formula	space group	method	result
tetragonal SnIr₂Hf₂	P4/mbm, No. 127	DFT (r2SCAN)	theoretical band gap 0.00 eV
tetragonal Al₇IrY₂Ge₄	P-42₁m, No. 113	DFT (r2SCAN)	field gradient Vzz (Y) -2.21 ×10²¹ V/m²; field gradient's asymmetry (Y) 0.39
barite-type barium tetrafluoroberyllate	-	DFT (r2SCAN)	electron density of states mass 0.54 m_e; effective density of conduction states at 300 K 1e+19 per cm³; distance to the next conduction band 0.69 eV; hole mass 16 m_e; hole density of states mass 20 m_e; effective density of valence states at 300 K 2.2e+21 per cm³
KHgBC3N3Cl	P21/c	DFT (r2SCAN)	electrons per atom (filled shells, K 3p) 6.0; band centre from the valence band top (filled shells, K 3p) -11.14 eV; electrons per atom (filled shells, Hg 5d) 9.9; band centre from the valence band top (filled shells, Hg 5d) -4.92 eV; electrons per atom (filled shells, B 2p) 2.5; band centre from the valence band top (filled shells, B 2p) -4.66 eV
tetragonal Zn₂RuSc₂	I4/mmm, No. 139	DFT (r2SCAN)	bulk modulus 101 GPa
SrPd9As2	I41/amd	DFT (r2SCAN)	interband ε2 (0.5 eV) 87; interband ε2 (0.75 eV) 56; interband ε2 (1 eV) 40; interband ε2 (1.25 eV) 34; interband ε2 (1.5 eV) 30; interband ε2 (2 eV) 22
monoclinic lithium lanthanum orthosilicate (LiLaSiO₄)	P2₁/c, No. 14	DFT (r2SCAN)	quadrupole coupling size (La) 37.8 MHz; highest NQR line (La) 8.06 MHz; field gradient Vzz (Si) 1.76 ×10²¹ V/m²; field gradient's asymmetry (Si) 0.47
orthorhombic Pt₂Ru₃W₃	Pmmm, No. 47	DFT (r2SCAN)	states at the Fermi level per eV per atom of its element (W 5d) 0.61; states at the Fermi level per eV per atom of its element (Ru 4d) 0.68; states at the Fermi level per eV per atom of its element (Pt 5d) 0.26
C11H9F2N5OS	P-1	r²SCAN+rVV10	electron mass (at 16° from [01−1]) 3.9 m_e; electron mass (at 7° from [011]) 6.3 m_e
CsAuI2Br	I4/mmm	r²SCAN+rVV10	mean Bader charge (Cs) 0.85 e; mean Bader charge (Au) 0.16 e; mean Bader charge (I) -0.27 e; mean Bader charge (Br) -0.47 e
tetragonal Ga₂Ti₆N	P4/mmm, No. 123	DFT (r2SCAN)	mean Bader basin volume (Ti) 12.5 Å³; mean Bader basin volume (Ga) 23.5 Å³; mean Bader basin volume (N) 11.5 Å³
monoclinic VCeF₆	C2/m, No. 12	hybrid DFT (HSE06)	theoretical least direct gap 2.94 eV
tetragonal ZrY₂As₃	I4/mmm, No. 139	DFT (r2SCAN)	wavelength (dip in reflectance) 720 nm; reflectance (dip in reflectance) 32 %
triclinic MnTa₃P₆O₂₄	P1, No. 1	r²SCAN+U	bulk over shear modulus 2.32; longitudinal sound speed 4.91 km/s; transverse sound speed 2.57 km/s; mean sound speed 2.88 km/s; Debye temperature 355 K; minimum lattice thermal conductivity 0.96 W/(m K)
Dy3Ag4Sn4	Immm	DFT (r2SCAN)	reflectance (450 nm) 50 %; reflectance (550 nm) 48 %; reflectance (633 nm) 48 %; reflectance (650 nm) 49 %
monoclinic ScY₂Na₃S₆	C2/m, No. 12	r²SCAN+SOC	r2SCAN gap with the coupling 2.42 eV